DFT-PBEsol run on Nb2Rh (I4/mcm, #140) finished: compression modulus = 219 GPa
DFT-r2SCAN run on ScLiGa2 (R-3m, #166) finished: computed band gap = 0.00 eV
DFT-r2SCAN run on VTaO4 (I41md, #109) finished: calculated density = 7.419 g/cm³, average nearest-neighbor distance ⟨dNN⟩ = 1.963 Å, lattice parameter a = 6.613 Å, c-axis length = 6.057 Å, average distance from V to its 6 nearest neighbors = 2.016 Å
DFT-r2SCAN run on TaNbCo2Ge2 (P-4m2, #115) finished: atomic volume = 15.2 Å^3/atom